Within r2SCAN+rVV10, P (Amm2) is found to have a B/G ratio of 1.55, a P-wave velocity V_P of 4.43 km/s, a v_t of 2.61 km/s, an average speed of sound of 2.89 km/s, a Debye temperature (Θ_D) of 310 K and a minimum lattice thermal conductivity κ_min of 0.70 W/(m K). Experiment gives P (red) a Debye temperature of 325 K (0 K).
tetragonal PdMgY₂ (P4/mmm, #123) was studied in r2SCAN, where its Im ε_inter at ħω = 0.5 eV equals 78, its Im ε_inter at ħω = 0.75 eV equals 52, its Im ε_inter at ħω = 1 eV equals 27, its Im ε_inter at ħω = 1.25 eV equals 19, its Im ε_inter at ħω = 1.5 eV equals 14 and its Im ε_inter at ħω = 2 eV equals 11.